First-principles data

Formula & Symmetry & System & Theory & E_surf [J/m²] \\
\hline
SrNH & No. 62 & (0 1 1) surface plane & r²SCAN+rVV10 & 0.81 \\